First-principles data

LaYPd₂O₅ (#6) by SevenNet-0 (machine-learned potential) -> mean atomic volume 13.6 Å³ per atom